Computed values

Compound & Case & Functional & Remark & r$_{min}$(Ru–Al) across the interface [Å] & r$_{min}$(Ru–N) across the interface [Å] \\
\hline
coincidence interface of Ru(0001) with N-terminated wurtzite AlN(000-1) & matched at 4:3 surface cells, rotated by 30°, AlN strained by 0.5% and 0.5% & r2SCAN meta-GGA & an idealized interface & 2.83 & 2.20 \\